DFT results

[LDA] K5AuI4 in I4/mmm: energy of formation = -1.39 eV per atom
[HSE06] GaBiO4 in Cmmm: bulk modulus = 188 GPa